Q: What does DFT-r2SCAN give for Sn2InZn (P4/mmm)?
A: The magnitude of CQ(In) is 13.7 MHz, the In NQR frequency ν_NQR (highest line) is 2.28 MHz, the electric field gradient Vzz at Sn is -2.13 ×10²¹ V/m² and the EFG asymmetry (Sn) is 0.00.

Q: What does DFT-r2SCAN give for AlCoNb6 (Pm-3)?
A: The unscreened intraband plasma energy is 3.71 eV, the lowest bulk plasmon energy is 19.76 eV, the localized surface plasmon resonance quality factor −ε1/ε2 at 633 nm is 0.34, the solar absorptance of an opaque sample is 32 %, the T_vis of a 10 nm film is 15 % and the avg. Im ε_inter for λ from 800 to 2500 nm is 69.

Q: What does DFT-r2SCAN give for CrV2Ge6 (C222)?
A: The average volume of vanadium atoms by Bader partitioning is 10.7 Å^3, the average volume of chromium atoms by Bader partitioning is 11.3 Å^3 and the average volume of germanium atoms by Bader partitioning is 16.3 Å^3.

Q: What does r2SCAN+U+rVV10 give for CrF3·9H2O (R3)?
A: The shortest O–H distance is 0.99 Å, the shortest H–F distance is 1.53 Å and the shortest Cr–O distance is 1.97 Å.